Computed values

## low-density a-InGaZnO₄ (ρ = 5.53 g/cm³), O atom (neighbours In at 2.10 Å (which has 5 O), In at 2.17 Å (5 O), In at 2.26 Å (6 O), In at 2.35 Å (6 O); 2.31 Å from the defect) at an O vacancy (charge +2; the missing O was bonded to 2 In and 2 Ga; nearest metals In at 2.3 Å, Ga at 2.5 Å, In at 2.6 Å, Ga at 3.0 Å and Ga at 3.3 Å)
HSE06 on r2SCAN geometries results
remark: such values missed their lab check; a learned potential made the glass
oxygen-17 quadrupolar coupling C_Q: 2.72 MHz
ηQ: 0.81